DFT results

1. Sr,Nb-codoped polar orthorhombic HfO2 (Pca2₁) with 6.25% Sr and 12.5% Nb on the cation sites, fully relaxed, one Hf26Nb4Sr2O64 special quasirandom structure (SQS), single-domain, x_1 along the long axis and x_3 along P, with P referenced to fluorite: r2SCAN+rVV10 (remark: not checked against measurements) elastic constant C11 333 GPa, elastic constant C22 378 GPa, elastic constant C33 389 GPa, elastic constant C23 130 GPa, elastic constant C13 106 GPa, elastic constant C12 129 GPa
2. wurtzite-type ZnS with magnesium substituted on 41.7% of the cation sites, single-domain, fully relaxed Zn28Mg20S48 supercell, one special quasi-random structure: DFT-HSE06 (remark: not checked against measurements) elastic constant C11 106 GPa, elastic constant C12 53 GPa, elastic constant C13 44 GPa, elastic constant C33 116 GPa, elastic constant C44 24 GPa
3. Zn,W-codoped polar orthorhombic Hf0.5Zr0.5O2 (Pca2₁) with 3.12% Zn and 3.12% W on the cation sites, fully relaxed, one Hf15Zr15ZnWO64 special quasirandom structure (SQS), single-domain, x_1 along the long axis and x_3 along P, with P referenced to fluorite: DFT-r2SCAN (remark: not checked against measurements) elastic constant C11 320 GPa, elastic constant C22 384 GPa, elastic constant C33 378 GPa, elastic constant C23 123 GPa, elastic constant C13 90 GPa, elastic constant C12 122 GPa
4. wz-AlN:In,La with 16.7% In and 16.7% La as percentages of all cation sites, single-domain, fully relaxed Al32In8La8N48 supercell, one special quasi-random structure: DFT (LDA) (remark: not checked against measurements) elastic constant C11 251 GPa, elastic constant C12 124 GPa, elastic constant C13 102 GPa, elastic constant C33 279 GPa, elastic constant C44 67 GPa
5. polar o-HfO2 with 6.25% of the cations replaced by Tm and 1.56% of the O sites left vacant as compensation, fully relaxed, one Hf30Tm2O63 special quasirandom structure (SQS), single-domain, x_1 along the long axis and x_3 along P, with P referenced to fluorite: DFT (LDA) (remark: not checked against measurements) elastic constant C11 410 GPa, elastic constant C22 401 GPa, elastic constant C33 394 GPa, elastic constant C23 138 GPa, elastic constant C13 135 GPa, elastic constant C12 169 GPa
6. polar o-Hf0.5Zr0.5O2 with 18.8% of the cations replaced by Ho and 4.69% of the O sites left vacant as compensation, fully relaxed, one Hf13Zr13Ho6O61 special quasirandom structure (SQS), single-domain, x_1 along the long axis and x_3 along P, with P referenced to fluorite: DFT-r2SCAN (remark: not checked against measurements; the polar phase is strongly distorted; a more distorted form of the stress-free polar phase is lower) elastic constant C11 311 GPa, elastic constant C22 379 GPa, elastic constant C33 367 GPa, elastic constant C23 129 GPa, elastic constant C13 96 GPa, elastic constant C12 129 GPa
7. anion-substituted WZ Zn0.67Mg0.33O ([Se] = 4.17% of anions), single-domain, fully relaxed Zn32Mg16O46Se2 supercell, one special quasi-random structure: DFT-r2SCAN (remark: not checked against measurements) elastic constant C11 198 GPa, elastic constant C12 113 GPa, elastic constant C13 100 GPa, elastic constant C33 186 GPa, elastic constant C44 43 GPa
8. Sn-substituted wurtzite ZnO (cation-site fraction 2.08%) with compensating cation vacancies (cation-site fraction 2.08%), single-domain, fully relaxed Zn46SnO48 supercell, one special quasi-random structure: DFT-HSE06 (remark: not checked against measurements) elastic constant C11 200 GPa, elastic constant C12 115 GPa, elastic constant C13 96 GPa, elastic constant C33 192 GPa, elastic constant C44 42 GPa